Calculated properties

Formula	Space group	Theory	Result
monoclinic GaMnO$_{8}$Pa$_{2}$	C2/m	r2SCAN shifted to the HSE06 gap	n (E ∥ b, λ = 589 nm) 2.10; 589 nm refractive index for polarization 39° off the c-axis 2.13; n (λ = 589 nm, E at 44° to a) 2.29
monoclinic Ac$_{2}$Rb$_{3}$Se$_{6}$Tb	C2/m	r2SCAN+rVV10	E$_{form}$ -2.06 eV atom⁻¹
orthorhombic GaSbV$_{6}$	Amm2	r2SCAN	E$_{form}$ -0.20 eV atom⁻¹
CePuAl4	F-43m	r2SCAN	Fermi-level density of states g(E$_{F}$) in the presence of SOC 0.91 per eV per atom